Calculated properties

PBEsol predicts that a (001) superlattice of perovskite BaTiO3 and BaZrO3 (3 and 1 cation planes in turn, stress-free, space group Pmc21, pseudocubic axes a ≤ b) (remark: the same calculation in r2SCAN+rVV10 missed its lab check; the cell is polar, so this may be a frozen ferroelectric's response) has a soft-mode frequency along a of 154 cm-1, a soft-mode frequency along b of 154 cm-1, a soft-mode frequency along c of 140 cm-1, a soft-mode share of the ionic permittivity along a of 0.14, a soft-mode share of the ionic permittivity along b of 0.14 and a soft-mode share of the ionic permittivity along c of 0.85.

r²SCAN+rVV10 predicts that La/Sc co-doped BaTiO₃ perovskite (4 La replacing Ba and 4 Sc replacing Ti per 8 f.u.) (Cc structure, single quasi-random supercell, no applied stress, pseudo-cubic axes a, b, c from shortest to longest) (remark: this method missed its lab check; the cell is polar, so this may be a frozen ferroelectric's response) has a soft-mode frequency along a of 146 cm-1, a soft-mode frequency along b of 146 cm-1, a soft-mode frequency along c of 81 cm-1, a soft-mode share of the ionic permittivity along a of 0.12, a soft-mode share of the ionic permittivity along b of 0.12 and a soft-mode share of the ionic permittivity along c of 0.10.